Q: What does PBEsol+DMFT give for a Ge-for-Al substitution (GeAl) in FeGa4Al (space group I4/mcm) (1 in 4)?
A: The maximum dynamically screened moment of a d shell in the paramagnetic state is 0.476 μB and the largest instantaneous d-shell magnetic moment is 1.734 μB.

Task: estimate the PBEsol+DMFT result for a neutral V-on-Ta antisite (site 1 of 2) in Ta2NbV2N5 (space group P3m1) (40-atom cell).
Answer: maximum dynamically screened moment of a d shell in the paramagnetic state 0.078 μB and largest instantaneous d-shell magnetic moment 1.687 μB

Q: What does PBEsol+DMFT give for the neutral Ti vacancy (VTi) (site 2 of 2) in Ti2Mn2Ir2ZnAl (space group P-4m2) (32-atom cell)?
A: The maximum dynamically screened moment of a d shell in the paramagnetic state is 3.469 μB and the largest instantaneous d-shell magnetic moment is 3.629 μB.

Task: estimate the PBEsol+DMFT result for a (001) film of Pd2Al (about 15 Å thick, with Pt for the outermost Pd).
Answer: maximum dynamically screened moment of a d shell in the paramagnetic state 0.005 μB, largest instantaneous d-shell magnetic moment 0.653 μB and quasiparticle mass renormalization 1.005

Task: estimate the PBEsol+DMFT result for L21 TiCo2Al.
Answer: maximum dynamically screened moment of a d shell in the paramagnetic state 0.336 μB and largest instantaneous d-shell magnetic moment 1.582 μB

Q: What does PBEsol+DMFT give for a neutral N vacancy in VNCl4 (space group P-1) (36-atom cell)?
A: The maximum dynamically screened moment of a d shell in the paramagnetic state is 1.162 μB and the largest instantaneous d-shell magnetic moment is 1.765 μB.

Q: What does PBEsol+DMFT give for Ru2FeAl (space group P4/mmm)?
A: The maximum dynamically screened moment of a d shell in the paramagnetic state is 2.374 μB and the largest instantaneous d-shell magnetic moment is 2.663 μB.

Q: What does PBEsol+DMFT give for Cr4Al5 (space group I4/mmm)?
A: The maximum dynamically screened moment of a d shell in the paramagnetic state is 1.042 μB, the largest instantaneous d-shell magnetic moment is 2.270 μB and the quasiparticle mass renormalization is 2.038.

Task: estimate the PBEsol+DMFT result for the (010) Ta2MoN3 surface (space group Pmc2_1) (8.9 Å film).
Answer: maximum dynamically screened moment of a d shell in the paramagnetic state 0.103 μB, largest instantaneous d-shell magnetic moment 1.687 μB and quasiparticle mass renormalization 1.030

Q: What does PBEsol+DMFT give for the neutral Fe vacancy (VFe) in CaFeSn3 (space group I4mm) (25-atom cell)?
A: The maximum dynamically screened moment of a d shell in the paramagnetic state is 1.047 μB and the largest instantaneous d-shell magnetic moment is 1.986 μB.

Task: estimate the PBEsol+DMFT result for CoPt2Pd (space group R-3m).
Answer: maximum dynamically screened moment of a d shell in the paramagnetic state 1.528 μB, largest instantaneous d-shell magnetic moment 1.894 μB and quasiparticle mass renormalization 2.608

Q: What does PBEsol+DMFT give for Al substituting for Mg in MgNi4P2 (space group P42/mnm) (1 in 4)?
A: The maximum dynamically screened moment of a d shell in the paramagnetic state is 0.050 μB and the largest instantaneous d-shell magnetic moment is 0.987 μB.

Q: What does PBEsol+DMFT give for the (110) MgLaNiAl surface (space group Cmc2_1) (4.0 Å film)?
A: The maximum dynamically screened moment of a d shell in the paramagnetic state is 0.036 μB, the largest instantaneous d-shell magnetic moment is 0.939 μB and the quasiparticle mass renormalization is 1.040.

Task: estimate the PBEsol+DMFT result for a vanadium-for-Sn substitution (6-fold site) in Pt2Sn3 (space group P6_3/mmc) (5.56% V).
Answer: maximum dynamically screened moment of a d shell in the paramagnetic state 2.902 μB and largest instantaneous d-shell magnetic moment 3.160 μB

Task: estimate the PBEsol+DMFT result for MnFePtAl3 (space group I4/mmm).
Answer: maximum dynamically screened moment of a d shell in the paramagnetic state 1.570 μB, largest instantaneous d-shell magnetic moment 2.313 μB and quasiparticle mass renormalization 2.489

Q: What does PBEsol+DMFT give for Cs2MnSnTe4 (space group Fddd)?
A: The maximum dynamically screened moment of a d shell in the paramagnetic state is 4.763 μB and the largest instantaneous d-shell magnetic moment is 4.789 μB.